Simulation summary

Formula  System  Theory  Remark  Estimated outward kinetic energy of the ejected H<sub>2</sub>O after a recoil of 2.672 eV [eV]
a-InGaZnO<sub>4</sub> dosed with 7.7 HF per nm², starting from the bare surface  recoil ejection of H2O from the surface, kick along the outward normal to the group H2O as a whole, which has 1 O-Zn bond to the surface and whose O lies 0.65 Å below the highest atom, 1.16 nm² cell at 0 K  r2SCAN molecular dynamics  not checked against measurements; a learned potential made the glass  1.04